DFT results

InTlLa₂(1 1 4) surface (space group P4/mmm) / r²SCAN / surface energy: 0.8 J/m²
Hf2Zr2O (space group P-3m1) / RPA on RPBE's orbitals, for r²SCAN+rVV10's lowest face / surface energy by the RPA: 1.01 J/m²
β-Ni₂As₂O₇ (space group C2/m) / r²SCAN / largest atomic moment: 1.68 μB / magnetisation: 0.00 T / lead of parallel spins over the best other order: -23 meV per magnetic atom
pyrochlore Lu2Ti2O7 (space group Fd-3m) / HSE / magnetic moment: 0.0 μB per atom